First-principles data

PET-MAD-S 1.6 (machine-learned potential) predicts that wurtzite MgTe (space group P63mc) (-2.4% biaxial strain in the (0001) plane) has an elastic strain energy of 7.415 meV/atom and an average of the two in-plane principal stresses (tension taken as positive) of -1.505 GPa. PBEsol gives CuAlGeSe$_4$ (space group I$\bar{4}$) (ε$_{biax}$ = +2% in the (100) plane) a volume per atom of 23.2 Å³/atom. r2SCAN gives SnSiO$_4$ (space group Pc) a volume per atom of 15.7 Å³/atom. HSE06 gives Al$_6$P$_3$As$_2$Sb (space group Cm) a computed band-gap energy of 1.43 eV. PBEsol predicts that Sn4S3Se (space group Cmmm) has a volume per atom of 24.3 Å³/atom. When Fe (Im-3m) is measured, the saturation moment per atom is 2.2 μB (bulk). r2SCAN gives bcc iron (space group Im$\bar{3}$m) a magnetic moment of 2.62 μB/atom. HSE06@PBE gives LiBaBi (space group P$\bar{6}$2m) (+2% strain along the [0001] axis, no transverse cell relaxation) a computed direct gap E$_g$,dir of 1.087 eV. LDA predicts that Co$_2$RuSi (space group Fm$\bar{3}$m) (remark: doubtful) has a D(E) averaged from about 0.2 eV below to about 0.2 eV above E$_F$ of 1.632 states/eV per atom. PBEsol gives Ta$_4$NbN$_5$ (space group P$\bar{6}$m2) a D(E) averaged from about 0.2 eV below to about 0.2 eV above E$_F$ of 0.041 states/eV per atom, a polycrystalline shear modulus in the Voigt-Reuss-Hill approximation of 253.3 GPa, a modulus of elasticity (Hill average) of 615.1 GPa, a single-crystal elastic constant C11 of 664.4 GPa, a single-crystal elastic constant C12 of 212.6 GPa and a single-crystal elastic constant C13 of 158.5 GPa. r2SCAN predicts that tin carbide (space group P6$_3$mc) (ε$_{biax}$ = +3% in the (0001) plane) has a volume per atom of 16.9 Å³/atom. modified Tersoff (force field) gives 4H-Si (space group P63/mmc) (+3% biaxial strain in the (11-20) plane, other dimensions held) an elastic strain energy of 25.63 meV/atom and an average of the two in-plane principal stresses (tension taken as positive) of 6.318 GPa. r2SCAN gives thallium antimony telluride (space group R$\bar{3}$m) a computed band-gap energy of 0.33 eV.